Calculated properties

Crystal & Symmetry & System & Method & Calculated minimum direct band gap [eV] \\
\hline
C6H10Cl4N4Sn & P-1 & at 2 GPa & LDA & 1.486 \\